Simulation summary

With transition-state theory on r²SCAN+rVV10, we obtain for the reaction O-[C3H9Si]* + RuCpEt(CO)2 → O-Ru(C5H5)(CO)2* + [C3H9Si]Et (RuCpEt(CO)2 = dicarbonyl(cyclopentadienyl)(ethyl)ruthenium) at a full inhibitor layer of (dimethylamino)trimethylsilane (bound by SiMe3(NMe2) + H* → SiC3H9* + C2H7N; 2.8 per nm²), less one molecule per cell, on non-crystalline SiO2 with 4.1 surface OH groups per square nanometer (1.45 nm² supercell, gas pressure 10 Pa) (remark: not checked against measurements; from a constrained structure, not a true saddle; one patch of a glass that a learned potential made; the final products' energy is unknown; the slab has a lower form; with estimated vibrations) a log10 of the net rate per site in s⁻¹, ignoring competing reactions (150 °C) of -52.2, a log10 of the net rate per site in s⁻¹, ignoring competing reactions (250 °C) of -42.5 and a log10 of the net rate per site in s⁻¹, ignoring competing reactions (350 °C) of -35.9. Calculations on a single O vacancy near where noncrystalline Al2O3 meets the (11-20) face of ZnO (2.3 Å into the ZnO from interface 1, total charge +1, reaction: H in the O vacancy → the vacancy + H on a nearby anion) with r²SCAN + harmonic transition-state theory (remark: one path at one site in one model; the products have a lower arrangement; only H's modes are counted; no tunnelling; not checked against measurements) yield a kinetic isotope effect on the reverse rate, hydrogen over deuterium (at 125 °C) of 4.5 and a kinetic isotope effect on the reverse rate, hydrogen over deuterium (at 400 °C) of 2.5. With PBEsol ΔSCF on HSE06 geometries, we obtain for a Si atom (bonded to 1 O at 1.65 Å and 3 C at 1.87 to 1.91 Å; 0.7 Å into the 4H-SiC from the interface at the Si face (0001) of 4H-SiC) in a stack of SiO2 on the polar faces of 4H-SiC (model 4) (remark: atoms' shifts narrowly missed their lab check; one small model of the interface; the frozen core made Si's shifts 12% too large in test molecules) a core-level Si 2p binding-energy shift (relative to the mean line inside the 4H-SiC) of 0.57 eV, an initial-state part of the Si 2p shift (relative to the mean line inside the 4H-SiC) of 0.27 eV and a final-state (screening) part of the Si 2p shift (relative to the mean line inside the 4H-SiC) of 0.30 eV. Calculations on the reaction NiCp(NO)(g) + 4 Al(CH3)3(g) → NiAl3(s) + AlCp(g) + HCN(g) + CO(g) + 5/2 H2(g) + 10 CH3(g) with ωB97M-V with measured sublimation enthalpies and rev-vdW-DF2's formation energy of the solid (remark: this method missed its lab check) yield a reaction enthalpy at 298 K of 15.94 eV. Calculations on a Zn atom (bonded to 4 O; 2.79 Å from the defect) at interstitial H (charge -1; as H on metal; nearest metals Zn at 1.6 Å, In at 1.9 Å, Zn at 2.7 Å, Zn at 2.8 Å and Zn at 2.8 Å) in amorphous indium zinc oxide with an atomic In:Zn ratio of 1:2 with r2SCAN (remark: not checked against measurements; a learned potential made the glass; the structure isn't a minimum in HSE06; usually not the lowest form at this charge; without the cell's charged background, about 0.2 eV higher per unit of positive charge; with the core hole its sign may differ) yield an initial-state Zn 1s binding-energy shift (relative to its element's mean in the defect-free film) of 0.04 eV and an initial-state Zn 1s binding-energy shift (relative to the same atom without the defect) of 0.02 eV. Calculations on the gas-phase electron-impact dissociative ionization AlHBr + e⁻ → H⁺ + AlBr + 2e⁻ with r²SCAN-D4//ωB97X-D3(BJ) (remark: not checked against measurements) yield a thermochemical threshold energy at 0 K of 15.36 eV. Calculations on the aqueous Ga(OH)2(H2O)-NHGa(OH)2(H2O) + HBr reaction (Ga–N cleavage, GaN cluster model) (3 additional explicit water molecules, 1 M preassociated etchant, incoming ligand binds to the metal first) with B3LYP-D4/C-PCM (remark: this method missed its lab check; the metal has fewer neighbors than in many solids, so may react far more easily than its film; the metal may hold too few waters; ωB97M-V's barriers on metals are below measured ones; forms with a further bridge, which can be much lower, were left out) yield a Gibbs energy rise at 25 °C (between the two points that set ωB97M-V's barrier) of 69.4 kJ/mol. Calculations on Ti on Ga's site in CuAu-ordered GaAlAs2 (P-4m2) (an ordered alloy) with DD-RSH-CAM (remark: less sure for a partly filled d or f shell; this method missed its lab check) yield a transition level above valence band (+1/0) of 0.32 eV, a transition level below conduction band (+1/0) of 1.71 eV, a transition level above valence band (0/-1) of 1.40 eV and a transition level below conduction band (0/-1) of 0.63 eV.